Computed values

1. NbTe2 (niobium(IV) telluride) (P-6m2): r²SCAN+rVV10 mean Bader charge (Nb) 1.21 e, mean Bader charge (Te) -0.60 e
2. CsMnPuS3 (Cmcm): r²SCAN+rVV10 mean Bader charge (Cs) 0.82 e, mean Bader charge (Mn) 1.11 e, mean Bader charge (Pu) 1.82 e, mean Bader charge (S) -1.25 e
3. Ba3Zn (Cmcm): r²SCAN+rVV10 mean Bader charge (Ba) 0.57 e, mean Bader charge (Zn) -1.62 e
4. K2PbTeO6 (R3): r²SCAN mean Bader charge (K) 0.87 e, mean Bader charge (Pb) 2.13 e, mean Bader charge (Te) 3.35 e, mean Bader charge (O) -1.20 e